V3P (P42/n); r2SCAN; width of the spectral range with hyperbolic behavior: 0.00 eV; C*: 2; L*: 81; a*: 1; CIELAB b*: 2.3; minimum plasma energy over polarizations: 1.77 eV
pyrochlore Er2V2O7; r2SCAN; width of the spectral range with hyperbolic behavior: 0.00 eV; C*: 3; L*: 55; a*: -3; CIELAB b*: -2; total solar absorptance of a smooth, flat surface: 79 %